Calculations on LiNbO3 [No. 99] with r2SCAN yield an energy separation between the two highest valence bands of 0.00 eV.